Simulation summary

Pd$_{6}$MnZr (P4/mmm, tetragonal); HSE12s; theoretical VBM–CBM gap 0.00 eV
Sr2CrTaO6 (I4/m); r2SCAN (remark: not the ground state); theoretical VBM–CBM gap 2.07 eV
laitakarite (Bi$_{4}$Se$_{3}$), +2.4% uniaxial deformation along [0001]; r²SCAN+D4+SOC; theoretical VBM–CBM gap 0.00 eV
Pt$_{3}$CoSc$_{4}$ (Pmm2, orthorhombic); r2SCAN; theoretical VBM–CBM gap 0.00 eV